Calculated properties

DFT (LDA) run on Mg3CuAl3Ge2 in P-62m, (10-10) surface, 11.6 Å film finished: E_vac − E_F = 4.04 eV
DFT-r2SCAN run on CoPd2 in C2/m, (100) surface plane, film thickness 19.4 Å finished: E_vac − E_F = 4.61 eV
rMS-RPBEl run on Y3NiCu2Al3 in P-62m, (10-10) surface plane, film thickness 18.0 Å finished: E_vac − E_F = 2.76 eV
DFT-PBEsol run on La4YSn3 in I4/mcm, (101) surface plane, film thickness 8.3 Å finished: E_vac − E_F = 3.22 eV
DFT-PBEsol run on RuCo2Cu in I-4m2, (100) surface plane, film thickness 3.5 Å finished: E_vac − E_F = 4.89 eV
DFT (LDA) run on Mg2Pd3Sb in P-3m1, (10-10) surface, 11.7 Å film finished: E_vac − E_F = 4.32 eV
DFT-r2SCAN run on Mg2MnPd3 in P-3m1, (10-10) surface plane, film thickness 11.4 Å (remark: not the ground state) finished: E_vac − E_F = 3.94 eV
MS0 run on Ti3MoAl2 in P-3m1, (10-10) surface plane, film thickness 15.4 Å finished: E_vac − E_F = 3.93 eV